{"compound": "KCdAs", "space_group": "P4/nmm", "method": "HSE06", "theoretical band gap [eV]": 0.8}
{"compound": "CoTi2Si2", "space_group": "P4/mbm", "method": "HSEsol", "theoretical band gap [eV]": 0.0}
{"compound": "Nb4SiBi2", "system": "(100)-oriented slab, film thickness ~10 Å, plane indexed on the ordered lattice, Ta replacing the outermost Nb atoms", "method": "HSE06", "theoretical band gap [eV]": 0.0}
{"compound": "IrIn2", "system": "(110)-oriented slab, with a thickness of about 9 Å", "method": "HSE06", "theoretical band gap [eV]": 0.0}
{"compound": "orthorhombic GdTiO3 (001)", "space_group": "Pnma", "system": "10.7-Å-thick slab", "method": "PBEsol+DMFT", "remark": "4f levels left out", "theoretical band gap [eV]": 0.0}
{"compound": "LiNbIrAl", "space_group": "F-43m", "system": "(110) surface, 8.6 Å film", "method": "r²SCAN", "theoretical band gap [eV]": 0.0}
{"compound": "orthorhombic Sc6Zn5Si (010)", "space_group": "Cmmm", "system": "14.0-Å-thick slab", "method": "HISS", "theoretical band gap [eV]": 0.0}
{"compound": "HfAu4", "space_group": "Fmmm", "method": "r²SCAN", "theoretical band gap [eV]": 0.0}
{"compound": "tetragonal SrMgAgSn2 (100)", "space_group": "I-4m2", "system": "9.2-Å-thick slab", "method": "HSE06", "theoretical band gap [eV]": 0.0}
{"compound": "tetragonal SrPtGe3", "space_group": "I4mm", "method": "rVV10", "theoretical band gap [eV]": 0.0, "measured": "band gap = 0 eV (BaNiSn3 type, a metal, no gap)"}
{"compound": "Sc4CP2", "space_group": "Pbam", "system": "(010) surface, 5.2 Å film", "method": "HSE06", "theoretical band gap [eV]": 0.0}
{"compound": "tetragonal LaYGa2 (110)", "space_group": "P4/mmm", "system": "20.5-Å-thick slab", "method": "HSE06", "theoretical band gap [eV]": 0.0}
{"compound": "trigonal MgYPt2Si2", "space_group": "P-3m1", "method": "v2-sregTM", "theoretical band gap [eV]": 0.0}
{"compound": "ZnAl2O4", "space_group": "Cmcm", "method": "LDA", "theoretical band gap [eV]": 3.6}
{"compound": "Ca4Sb2N", "system": "(100) film, about 10 Å thick (on the ordered crystal's own axes), with Sr for the outermost Ca", "method": "r²SCAN", "theoretical band gap [eV]": 0.0}
{"compound": "rhombohedral ordered In0.25Ga0.75P0.75As0.25", "space_group": "R3m", "method": "HSE06", "theoretical band gap [eV]": 1.1}
{"compound": "orthorhombic BaCaHgBi2 (010)", "space_group": "Cmc2_1", "system": "9.3-Å-thick slab", "method": "HISS+SOC", "theoretical band gap [eV]": 0.2}
{"compound": "trigonal AgInP2Se6", "space_group": "P-31c", "system": "2D form, 2L", "method": "HSE06+D3", "theoretical band gap [eV]": 1.8}
{"compound": "tetragonal Ir2Ni (001)", "space_group": "I4/mmm", "system": "5.4-Å-thick slab", "method": "vdW-DF3-opt1", "theoretical band gap [eV]": 0.0}
{"compound": "orthorhombic Sr3Cu2Ge3 (110)", "space_group": "Cmcm", "system": "7.9-Å-thick slab", "method": "r²SCAN", "theoretical band gap [eV]": 0.0}
{"compound": "Tl4InBr5", "space_group": "I4/m", "system": "(100) surface, 15.5 Å film", "method": "r²SCAN", "theoretical band gap [eV]": 2.3}
{"compound": "AuAg4Sn", "space_group": "Amm2", "method": "AM05", "theoretical band gap [eV]": 0.0}
{"compound": "tetragonal CdSn2Te3", "space_group": "I4/mmm", "method": "OFR2", "theoretical band gap [eV]": 0.0}
{"compound": "monoclinic La6GeSe5 (010)", "space_group": "C2/m", "system": "19.3-Å-thick slab", "method": "HSE06", "theoretical band gap [eV]": 0.0}